Computed values

NpAs2 [P4/nmm], neutral Np vacancy, 24-atom cell / r2SCAN (remark: doubtful) / total magnetization of the cell 19.86 μ_B
Ba3ScNb2O9 [P-3m1], V_Ba⁰ defect (site 2 of 2), 45-atom supercell, elemental reference states / r2SCAN+SOC / ΔEf 3.17 eV
pyrite-type platinum dinitride, Ru_Pt defect, 1 out of 8 / PBEsol+SOC (remark: doubtful: the moment doesn't fit the electron count, so bands are partly filled on this k-mesh) / total magnetization of the cell 0.920 μ_B / highest spin moment of any atom 0.521 μ_B / largest orbital moment magnitude on any atom 0.054 μ_B
Ge4Se7O [P1] / PBEsol / calculated band gap Eg 1.04 eV
HfTiNbN3 [P3m1] / r2SCAN+SOC (remark: doubtful: it includes the strain energy of another functional's geometry) / ΔEf -1.65 eV atom⁻¹
TlAuSe [C2/m], As substituting for Se, 1 in 12 / PBEsol (remark: doubtful: the average over energy may be far from the value at the Fermi level itself, and can even change the other way) / D(E) averaged from about 0.4 eV below to about 0.4 eV above EF 0.192 states/eV per atom
YAlC [Cmcm], (110) surface, 9.7 Å film / HISS / D(E) averaged from about 0.2 eV below to about 0.2 eV above EF 0.362 states/eV per atom
YRhIn [P-62m], (10-10) surface, 19.2 Å film / PBEsol / D(E) averaged from about 0.2 eV below to about 0.2 eV above EF 0.636 states/eV per atom
Y2ZnGe [C2/m] / r2SCAN+D3(BJ) / D(E) averaged from about 0.4 eV below to about 0.4 eV above EF 0.477 states/eV per atom
FePd2Ni5 [Pbam], neutral Fe-on-Ni antisite (site 3 of 3), 32-atom cell / HSE06 / highest spin moment of any atom 3.558 μ_B
Sc3RuGa2Al3 [P31m] / SCAN+rVV10 / D(E) averaged from about 0.4 eV below to about 0.4 eV above EF 0.515 states/eV per atom
Mo7RuN8 [P3m1] / r2SCAN+D3(BJ)-ATM / D(E) averaged from about 0.4 eV below to about 0.4 eV above EF 0.355 states/eV per atom
Y8Si3PTe4 [R-3m], Hf substituting for Y (next to 3 Si and 3 Te), 1 in 16 / v2-sregTM / D(E) averaged from about 0.4 eV below to about 0.4 eV above EF 0.248 states/eV per atom
(100) LaCuIn3 surface [I4mm], 6.8-Å-thick slab / r2SCAN (remark: doubtful) / D(E) averaged from about 0.2 eV below to about 0.2 eV above EF 0.502 states/eV per atom
wolframite-type GaTaO4 [P2/c], Sr substituting for Ta, 1 in 4 / r2SCAN+D3(BJ) / substitution energy 7.27 eV
hcp Al [P63/mmc] / HSE06 / D(E) averaged from about 0.4 eV below to about 0.4 eV above EF 0.314 states/eV per atom